Calculated properties

ordered Ba₀.₅Sr₀.₅ZrO₃ (space group P6̄m2, #187)
functional: SevenNet-0 (machine-learned potential)
remark: without LO-TO splitting
highest Γ-point phonon frequency: 641 1/cm

InNi₃ (space group I4/mmm, #139)
functional: DFT (PBEsol)
remark: doubtful
density of states within about 0.2 eV of the Fermi energy: 1.068 states/eV per atom

MgCoO2 (space group R-3m)
functional: DFT (PBE)
remark: doubtful: it includes the strain energy of another functional's geometry
formation energy from the elements: -1.6 eV/atom

Cu4ICl3 (space group P-43m), -1% biaxial strain in the (111) plane
functional: GLLB-SC
direction-averaged hole mass m_h (harmonic mean): 0.728 m₀

cubic zinc telluride
functional: GW (G0W0 from PBE)
calculated bandgap: 2.0 eV
experiment: band gap = 2.26 eV (298 K)

Y₃CF₅ (space group P6̄2m, #189)
functional: DFT (r2SCAN)
formation energy from the elements: -3.2 eV/atom

TaTi₂Co₆ (space group C222, #21)
functional: DFT (PBEsol)
calculated bandgap: 0.0 eV

rutile hafnium(IV) oxide
functional: HSE06@PBE
calculated bandgap: 5.8 eV
experiment: HfO2 (phase not stated): band gap = 5.8 eV

In₆Te₃SeS₂, nanosheet
functional: HSE06@PBE
remark: doubtful
E_vac − E_VBM: 6.0 eV

ordered Hg₀.₅Mg₀.₅S (space group P3m1, #156), +2% uniaxial strain along [0001]
functional: DFT (PBE)
frequency of the lowest Γ-point optical mode (negative values denote imaginary frequencies): 49.38 1/cm

ordered MoS₀.₂₅Se₀.₇₅Te (space group P3m1, #156), +1.6% biaxial strain in the (0001) plane, other dimensions held
functional: PET-OMat-S+D3(BJ) (machine-learned potential)
energy relative to the unstrained structure: 6.574 meV/atom
half-trace of the in-plane stress tensor (compression negative): 2.906 GPa

ordered W₀.₅Mo₀.₅O₃ (space group Amm2, #38), -1% biaxial strain in the (001) plane
functional: DFT (PBE)
average volume per atom: 14 Å³/atom

Zn₂HfO₄ (space group Fd3̄m, #227)
functional: SevenNet-0+D3(BJ) (machine-learned potential)
Voigt–Reuss–Hill shear modulus: 42.28 GPa
E_VRH: 116.8 GPa
second-order elastic constant C11: 198.0 GPa
second-order elastic constant C12: 147.9 GPa
second-order elastic constant C44: 60.03 GPa

ordered Sn₀.₅Si₀.₅O₂ (space group F222, #22), -1% biaxial strain in the (001) plane
functional: HSE06@PBE
calculated direct band gap: 4.207 eV

gamma′-Ni₂Fe₂N
functional: DFT (PBEsol)
density of states within about 0.2 eV of the Fermi energy: 0.982 states/eV per atom
spin polarization near the Fermi level: -57.38 %
maximum site-projected spin moment: 2.137 μB

KAlTe₂ (space group I4/mcm, #140), -1% biaxial strain in the (001) plane
functional: DFT (PBEsol)
remark: without LO-TO splitting
highest Γ-point phonon frequency: 336 1/cm

Cd₂AsI (space group P6̄m2, #187)
functional: MACE-MPA-0 (machine-learned potential)
remark: without LO-TO splitting
highest Γ-point phonon frequency: 133 1/cm

AuNiPdSn (space group P3m1, #156), -2.4% biaxial strain in the (11-20) plane
functional: DFT (PBEsol)
unit-cell parameter a: 3.957 Å
cell parameter along the c axis: 5.010 Å
ρ: 11.41 g/cc
mean nearest-neighbour distance: 2.489 Å
maximum first-shell Ni–neighbour separation r_max: 2.533 Å
strain perpendicular to the (112̄0) plane: 3.851 %

ordered Ba₀.₅Sr₀.₂₅Ca₀.₂₅TiO₃ (space group I4/mmm, #139), -3% biaxial strain in the (110) plane, other dimensions held
functional: DFT (PBEsol)
mean nearest-neighbour distance: 2.065 Å
distance from calcium to the closest atom in its first coordination shell: 2.605 Å
maximum first-shell Ca–neighbour separation r_max: 2.936 Å

GaInSiGeO₇ (space group P1, #1)
functional: B3LYP
calculated bandgap: 4.6 eV

lead(II) titanate (PbTiO₃) (space group P4mm, #99)
functional: MACE-MPA-0+D3(BJ) (machine-learned potential)
ΔE relative to Pm3̄m: -17.92 meV/atom

SrSnTi₂O₆ (space group P4/mmm, #123), on the lattice of SrSnZr2O6
functional: r2SCAN0
calculated bandgap: 3.7 eV

MgTi₄O₈ (space group R3̄m, #166), -1.6% biaxial strain in the (0001) plane
functional: GFN1-xTB (tight binding)
density of states within about 0.4 eV of the Fermi energy: 0.726 states/eV per atom

lutetium orthotantalate (LuTaO₄) (space group P4̄m2, #115), at 9 GPa
functional: DFT (PBE)
relative volume change: -4.528 %